| compound | system | theory | remark | H dissociation energy to an interstitial site 4.6 Å into a-HfO2, EF at the GaN CBM (positive if bound) [eV] |
|---|---|---|---|---|
| O vacancy with added H near the HfO2/GaN(0001) interface | interface 1, GaN (0001) (Ga face)/amorphous HfO2, d = 0.8 Å into the HfO2 | r²SCAN | one site in one model; includes a wider rearrangement of the stack; not checked against measurements | 0.64 |